Simulation summary

compound	system	functional	work function [eV]
HfVSe₄	sheet, +1% uniaxial strain along the shortest lattice vector, other dimensions fixed	PBEsol	5.4